formula & case & functional & remark & result \\
\hline
amorphous SiO$_2$ with 4.1×10¹⁴ OH/cm² & reaction RuCpEt(CO)2 → Ru(C5H5)Et(CO)* + CO (RuCpEt(CO)2 = dicarbonyl(cyclopentadienyl)(ethyl)ruthenium) at a full inhibitor layer of bis(dimethylamino)dimethylsilane (bound by SiMe2(NMe2)2 + H* → SiC4H12N* + C2H7N; 2.1 per nm²), 1.45 nm² supercell, gas pressure 10 Pa & transition-state theory on r2SCAN+rVV10 & not checked against measurements; from a constrained structure, not a true saddle; one patch of a glass that a learned potential made; the slab has a lower form; with estimated vibrations & log10 of the net rate per site in s⁻¹, ignoring competing reactions (150 °C) -25.8; log10 of the net rate per site in s⁻¹, ignoring competing reactions (250 °C) -21.1; log10 of the net rate per site in s⁻¹, ignoring competing reactions (350 °C) -17.8 \\
amorphous HfO$_2$ with 6.7×10¹⁴ OH/cm² & (cyclopentadienyl)trimethoxohafnium adsorbed on a full inhibitor layer of butanethiol (bound by BuSH + OH* → C4H9S* + H2O; 3.3 per nm²), simulation cell cross-section 1.19 nm² & ωB97M-V//r2SCAN+rVV10 & not checked against measurements; one patch of a glass that a learned potential made & molecular adsorption energy (negative if bound) -0.84 eV \\
clean TiN(100) & reaction [C6H6N]* + Ru(chd)(CO)3 → [C6H6N]Ru(chd)(CO)2* + CO (Ru(chd)(CO)3 = tricarbonyl(1,3-cyclohexadiene)ruthenium) at a full inhibitor layer of aniline (bound by aniline → C6H6N* + ½ H2; 4.5 per nm²), simulation cell cross-section 1.78 nm² & optB88-vdW//r2SCAN+rVV10 & not checked against measurements; from a constrained structure, not a true saddle & transition-state energy (relative to the separated reactants) 4.24 eV; activation barrier (from the adsorbed state) 4.86 eV \\
clean Mo(110) surface & (cyclopentadienyl)indium adsorbed on a full inhibitor layer of aniline (bound by aniline → C6H6N* + ½ H2; 2.6 per nm²), less one molecule per cell,, simulation cell cross-section 1.54 nm² & transition-state theory on r2SCAN+rVV10 & not checked against measurements; with estimated vibrations & Arrhenius activation energy of molecular desorption (250 °C) 1.93 eV; log10 of the prefactor of molecular desorption in s⁻¹ (250 °C) 17.5; log10 of the rate constant of molecular desorption in s⁻¹ (150 °C) -5.5; log10 of the rate constant of molecular desorption in s⁻¹ (250 °C) -1.1; log10 of the rate constant of molecular desorption in s⁻¹ (350 °C) 1.9 \\
clean Ru(0001) surface & reaction C8H10N* + H2 → PhNMe2 + H* at a full inhibitor layer of N,N-dimethylaniline (bound by PhNMe2 → C8H10N* + ½ H2; 1.9 per nm²), simulation cell cross-section 1.57 nm² & r2SCAN+rVV10 & this method missed its lab check on layers' densities and losses & reaction energy (from the separated reactants to the adsorbed products) -0.85 eV; reaction energy (from the separated reactants to the separated products) 1.66 eV; desorption energy of the gaseous product 2.51 eV \\
clean W(110) surface & reaction Mo(NMe2)4 → C8H23MoN4* + H* (by C-H scission; Mo(NMe2)4 = tetrakis(dimethylamido)molybdenum) at a full inhibitor layer of butanethiol (bound by BuSH → C4H9S* + ½ H2; 6.1 per nm²), less one molecule per cell,, simulation cell cross-section 1.48 nm² & rev-vdW-DF2//r2SCAN+rVV10 & not checked against measurements; from a constrained structure, not a true saddle; the reference layer relaxed to a lower form & transition-state energy (relative to the separated reactants) 3.96 eV; activation barrier (from the adsorbed state) 4.47 eV; shift of the transition-state energy by the inhibitor (inhibited less uninhibited surface, each at its best site) 7.79 eV \\
clean amorphous Al$_2$O$_3$ & HfCl4 adsorbed on a full inhibitor layer of aniline (bound by aniline → C6H6N* + H*; 2.7 per nm²), less one molecule per cell,, 1.11 nm² supercell, gas pressure 10 Pa & transition-state theory on rev-vdW-DF2//r2SCAN+rVV10 & not checked against measurements; one patch of a glass that a learned potential made; with estimated vibrations & log10 of the equilibrium fractional coverage by the intact molecule, ignoring reactions (250 °C) -0.2 \\
amorphous Ta2O5 with 4.7 OH per nm², carrying the product of Ru(chd)(CO)3 → Ru(chd)(CO)2* + CO & reaction Ru(chd)(CO)2* + H2 → RuH(CO)2(chd·H)* (and then RuC8H10O2 leaves to the gas), 1.27 nm² cell & optB88-vdW//r2SCAN+rVV10 & not checked against measurements; one patch of a glass that a learned potential made; the precursor's own reaction is doubtful; the slab has a lower form & reaction energy (from the separated reactants to the adsorbed products) -0.36 eV; reaction energy (from the separated reactants to the separated products) 0.90 eV; desorption energy of the gaseous product 1.27 eV \\
clean Cu(111) surface & reaction C4H7O2* + H2 → nPrCOOH + H* at a full inhibitor layer of butanoic acid (bound by nPrCOOH → C4H7O2* + ½ H2; 6.1 per nm²), 1.48 nm² supercell, gas pressure 10 Pa & transition-state theory on rev-vdW-DF2//r2SCAN+rVV10 & r2SCAN+rVV10 missed its lab check on layers' densities and losses & log10 of the net rate per site in s⁻¹, ignoring competing reactions (150 °C) -4.5; log10 of the net rate per site in s⁻¹, ignoring competing reactions (250 °C) -3.1; log10 of the net rate per site in s⁻¹, ignoring competing reactions (350 °C) -2.2; log10 of the net rate per site in s⁻¹, ignoring competing reactions (450 °C) -1.5 \\
wurtzite-structure (B4) CoO(0001) with 5.7 bridging OH per nm², standing in for the native oxide of cobalt & reaction C4H12NOSi* + H* → C4H13NOSi at a full inhibitor layer of bis(dimethylamino)dimethylsilane (bound by SiMe2(NMe2)2 + H* → SiC4H12N* + C2H7N; 2.8 per nm²), simulation cell cross-section 1.40 nm² & r2SCAN+rVV10 & the saddle may be that of another motion & H-O distance at the transition state (a bond that the reaction forms) 0.97 Å; O-H distance at the transition state (a bond that the reaction breaks) 3.70 Å; O-Co distance at the transition state (a bond that the reaction breaks, shorter of two) 2.15 Å; O-Co distance at the transition state (a bond that the reaction breaks, longer of two) 3.02 Å; lower bound on the transition state's imaginary frequency 275 cm-1; zero-point correction to the activation barrier -0.03 eV \\
a-Si$_3$N$_4$ with 4.3 NH$_2$/nm² and 4.3 NH/nm² & reaction [C7H5O2]* + MoO2Cl2 → Cl* + [C7H5O2]MoO2Cl at a full inhibitor layer of benzoic acid (bound by PhCOOH + NH2* → C7H5O2* + NH3; 4.3 per nm²), less one molecule per cell,, simulation cell cross-section 1.16 nm² & optB88-vdW//r2SCAN+rVV10 & not checked against measurements; an unconfirmed saddle; its edge-sharing tetrahedra may be unusually reactive; one patch of a glass that a learned potential made; the slab has a lower form & transition-state energy (relative to the separated reactants) 1.24 eV; activation barrier (from the adsorbed state) 2.00 eV \\
a-MoO$_3$ surface (4.1 OH nm⁻²) representing the native oxide of molybdenum & tricarbonyl(trimethylenemethane)ruthenium adsorbed on a full inhibitor layer of butylphosphonic acid (bound by BuPO3H2 + OH* → PC4H10O3* + H2O; 3.4 per nm²), less one molecule per cell,, 1.46 nm² supercell, gas pressure 10 Pa & transition-state theory on optB88-vdW//r2SCAN+rVV10 & not checked against measurements; a structure isn't fully relaxed; one patch of a glass that a learned potential made; the reference layer relaxed to a lower form; with estimated vibrations & log10 of the equilibrium fractional coverage by the intact molecule, ignoring reactions (250 °C) -6.0 \\
clean Pt(111) surface & reaction Ru(tmm)(CO)3 → Ru(tmm)(CO)3* (between the inhibitors; Ru(tmm)(CO)3 = tricarbonyl(trimethylenemethane)ruthenium) at a full inhibitor layer of pyridine (bound by pyridine → C5H4N* + ½ H2; 4.2 per nm²), less one molecule per cell,, simulation cell cross-section 1.67 nm² & optB88-vdW//r2SCAN+rVV10 & not checked against measurements; the inhibitors move aside, over an unknown barrier & reaction energy (from the separated reactants to the adsorbed products) -1.43 eV \\